DFT results

GGA-PBE predicts that fcc Rh has a formation enthalpy of 0.00 eV per atom.
PBEsol predicts that Si: the Si(001) surface with 1 As, 2 B and 1 H added, structure b623df has an energy relative to the starting structure of -4.42 eV.
r²SCAN predicts that the (310) cubic IrBe surface [Pm-3m] has a surface energy of 2.71 J/m2.
r2SCAN+rVV10 gives Cs2Zn5O6 [F222] a crystallographic density D_x of 4.85 g/cc and a cohesive energy per atom of 3.55 eV per atom.
r2SCAN+rVV10 predicts that the (010) surface of TaV [Cmmm] has an electron work function of 4.69 eV.
r2SCAN+rVV10 predicts that rhombohedral TlOCl [R-3m] has a V/N of 18.8 Å³ per atom.
GGA-PBE predicts that the (211) surface of Pa3Si [Pm-3m] has an electron work function of 3.33 eV.
r²SCAN gives zircon-type CaCrO4 a theoretical band gap of 2.60 eV.